Simulation summary

At the rev-vdW-DF2//r2SCAN+rVV10 level, the reaction Ru(dmbd)(CO)3 → Ru(dmbd)(CO)2* + CO* (Ru(dmbd)(CO)3 = tricarbonyl(2,3-dimethylbutadiene)ruthenium) at a full inhibitor layer of butanal (bound by butanal → C4H7O* + ½ H2; 3.8 per nm²) on bare Ru(0001) surface (1.57 nm² cell) (remark: not checked against measurements; the inhibitors move aside, over an unknown barrier) shows an energy change of reaction from isolated reactants to adsorbed products of -0.61 eV. According to rev-vdW-DF2//r2SCAN+rVV10, the reaction SiMe3(NMe2) → SiC4H12N* + CH3* (SiMe3(NMe2) = (dimethylamino)trimethylsilane) on bare Mo(110) surface (1.12 nm² cell) (remark: not checked against measurements) has a reaction energy from the separated reactants to the adsorbed products, with the surface annealed of -2.03 eV. At the RPBE//rev-vdW-DF2 level, CHCHCHCCH(a) → CHCHCH(a) + CHC(a) at the Si-terminated TaSi2(10-12) surface (remark: not checked against measurements) shows a ΔE of reaction with adsorbates at infinite separation of -0.69 eV. At the optB88-vdW//rev-vdW-DF2 level, the Langmuir–Hinshelwood step SiF* + H* → HF* + Si* on Si-terminated NbSi2(10-12) (remark: not checked against measurements) shows a ΔE of reaction with adsorbates at infinite separation of 1.72 eV.